According to transition-state theory on PBEsol with r2SCAN+rVV10's prefactor, a single Au atom adsorbed on monolayer 1T-SnS2 (remark: the same calculation in r2SCAN+rVV10 missed its lab check on barriers) has a k_hop per path along the easiest direction (T = 25 °C) of 84 s⁻¹, a k_hop per path along the easiest direction (T = 100 °C) of 13000 s⁻¹, a k_hop per path along the easiest direction (T = 250 °C) of 3.9e+06 s⁻¹ and a k_hop per path along the easiest direction (T = 400 °C) of 9.3e+07 s⁻¹.
According to transition-state theory on r2SCAN+rVV10, a single Ga adatom on Si(100)-(2×1), with one Cl on each dimer atom (remark: this method missed its lab check on barriers; may depend on the cell and k-mesh) has a k_hop per path along the easiest direction (T = 25 °C) of 180000 s⁻¹, a k_hop per path along the easiest direction (T = 100 °C) of 4e+06 s⁻¹, a k_hop per path along the easiest direction (T = 250 °C) of 1.4e+08 s⁻¹ and a k_hop per path along the easiest direction (T = 400 °C) of 9.7e+08 s⁻¹.
At the transition-state theory on r2SCAN+rVV10 level, a single Pb adatom on TiN(111) with 1 ML of O occupying the sites of the next N layer (remark: this method missed its lab check on barriers; an idealized termination) shows a k_hop per path along the easiest direction (T = 25 °C) of 2.4e+07 s⁻¹, a k_hop per path along the easiest direction (T = 100 °C) of 2.2e+08 s⁻¹, a k_hop per path along the easiest direction (T = 250 °C) of 2.8e+09 s⁻¹ and a k_hop per path along the easiest direction (T = 400 °C) of 1.2e+10 s⁻¹.
According to transition-state theory on RPBE with r2SCAN+rVV10's prefactor, a H adatom on Os(0001) (remark: the same calculation in r2SCAN+rVV10 missed its lab check on barriers) has a k_hop per path along the easiest direction (T = 25 °C) of 3.4e+11 s⁻¹ and a k_hop per path along the easiest direction (T = 100 °C) of 7.2e+11 s⁻¹.
According to transition-state theory on PBEsol with r2SCAN+rVV10's prefactor, a single Pt adatom on Ru(0001) under 3% of biaxial compression (remark: not checked against measurements) has a k_hop per path along the easiest direction (T = 25 °C) of 4.4e+08 s⁻¹, a k_hop per path along the easiest direction (T = 100 °C) of 2.3e+09 s⁻¹, a k_hop per path along the easiest direction (T = 250 °C) of 1.5e+10 s⁻¹ and a k_hop per path along the easiest direction (T = 400 °C) of 4.2e+10 s⁻¹.
At the transition-state theory on RPBE with r2SCAN+rVV10's prefactor level, a single W adatom on Mo(110) with Pb in a quarter of its top layer (remark: not checked against measurements; the adatom is metastable, as it's lower once it enters or rearranges the surface; the added element's arrangement is assumed) shows a k_hop per path along the easiest direction (T = 25 °C) of 3.6e-18 s⁻¹, a k_hop per path along the easiest direction (T = 100 °C) of 3.7e-12 s⁻¹, a k_hop per path along the easiest direction (T = 250 °C) of 2.7e-05 s⁻¹ and a k_hop per path along the easiest direction (T = 400 °C) of 0.17 s⁻¹.
According to transition-state theory on r2SCAN+rVV10, a single Ta adatom on W(110) under 3% of biaxial tension (remark: not checked against measurements) has a k_hop per path along the easiest direction (T = 25 °C) of 0.047 s⁻¹, a k_hop per path along the easiest direction (T = 100 °C) of 24 s⁻¹, a k_hop per path along the easiest direction (T = 250 °C) of 29000 s⁻¹ and a k_hop per path along the easiest direction (T = 400 °C) of 1.5e+06 s⁻¹.
According to transition-state theory on r2SCAN+rVV10, isolated W_ad on Ag(111) (biaxial tension, ε = 1.5%) (remark: not checked against measurements; only a scale, as the barrier is under 3 kT) has a k_hop per path along the easiest direction (T = 25 °C) of 2.7e+11 s⁻¹, a k_hop per path along the easiest direction (T = 100 °C) of 3.5e+11 s⁻¹, a k_hop per path along the easiest direction (T = 250 °C) of 4.8e+11 s⁻¹ and a k_hop per path along the easiest direction (T = 400 °C) of 5.8e+11 s⁻¹.
According to transition-state theory on RPBE, isolated Ni_ad on Ti(0001) (biaxial tension, ε = 1.5%) (remark: not checked against measurements; the adatom is metastable, as it's lower once it enters or rearranges the surface; the prefactor is assumed, and may be tenfold off; only a scale, as the barrier is under 3 kT) has a k_hop per path along the easiest direction (T = 400 °C) of 1.1e+12 s⁻¹.
According to transition-state theory on RPBE with r2SCAN+rVV10's prefactor, a single Co adatom on Ta(110) with Au in a quarter of its top layer (remark: not checked against measurements; the added element's arrangement is assumed) has a k_hop per path along the easiest direction (T = 25 °C) of 0.0042 s⁻¹, a k_hop per path along the easiest direction (T = 100 °C) of 4.2 s⁻¹, a k_hop per path along the easiest direction (T = 250 °C) of 11000 s⁻¹ and a k_hop per path along the easiest direction (T = 400 °C) of 910000 s⁻¹.
According to transition-state theory on RPBE with r2SCAN+rVV10's prefactor, a single Bi adatom on bare WC(0001), ending in W (remark: the same calculation in r2SCAN+rVV10 missed its lab check on barriers) has a k_hop per path along the easiest direction (T = 25 °C) of 310000 s⁻¹, a k_hop per path along the easiest direction (T = 100 °C) of 6.5e+06 s⁻¹, a k_hop per path along the easiest direction (T = 250 °C) of 2.1e+08 s⁻¹ and a k_hop per path along the easiest direction (T = 400 °C) of 1.5e+09 s⁻¹.
According to transition-state theory on r2SCAN+rVV10, a H adatom on Au(100) (remark: this method missed its lab check on barriers) has a k_hop per path along the easiest direction (T = 25 °C) of 2.5e+09 s⁻¹, a k_hop per path along the easiest direction (T = 100 °C) of 1.5e+10 s⁻¹, a k_hop per path along the easiest direction (T = 250 °C) of 1.2e+11 s⁻¹ and a k_hop per path along the easiest direction (T = 400 °C) of 3.8e+11 s⁻¹.